Computed values

With r²SCAN, we obtain for Rb$_{3}$PdH$_{5}$ (space group P4/mbm) an occupation n_4p per Rb atom of 6.0, a centroid of the occupied Rb 4p PDOS (E$_{VBM}$ = 0) of -10.68 eV, an occupation n_4d per Pd atom of 9.3, a centroid of the occupied Pd 4d PDOS (E$_{VBM}$ = 0) of -1.72 eV, an occupation n_1s per H atom of 1.4 and a centroid of the occupied H 1s PDOS (E$_{VBM}$ = 0) of -1.94 eV.
With r²SCAN, we obtain for BaSr$_{2}$Ga$_{4}$ (space group Immm) a mean Ba Bader volume of 28.9 Å3, a mean Sr Bader volume of 24.0 Å3 and a mean Ga Bader volume of 33.8 Å3.
With r²SCAN, we obtain for CsPuF5 (space group C2/c) a hole mass parallel to the c-axis of 17 m_0.
Calculations on Tl$_{3}$NdPm$_{2}$Te$_{6}$ (space group C2/m) with r²SCAN+rVV10 yield an a-axis electron effective mass of 0.40 m_0, an electron effective mass along b of 0.40 m_0 and an effective electron mass along c* of 3.6 m_0.